Calculated properties

At the PW91 level, a 2D form of SnTiS₄ (biaxial in-plane strain ε = +1.2%) shows an ionization potential of 6.6 eV.